First-principles data

Q: What does r2SCAN ΔSCF on r2SCAN+rVV10 geometries give for a Sb atom (in C4H12N2Sb; bonded to 2 N, and to O of the surface) of the adsorbed product of the step O-H* + Sb(NMe2)3 → O-Sb(NMe2)2* + HNMe2 on OH-terminated α-cristobalite SiO2(101) bearing 4.9 single Si–OH groups per square nanometer (coverage 0.61 per nm²) (remark: not checked against measurements; the product may have lower forms; less sure, as electrons probably drifted into a level that the hole pulls down)?
A: The core-level Sb 3d5/2 binding-energy shift (relative to Sb bonded to 3 N in gaseous Sb(NMe2)3) is 0.97 eV and the final-state (screening) part of the Sb 3d5/2 shift (relative to Sb bonded to 3 N in gaseous Sb(NMe2)3) is -0.44 eV.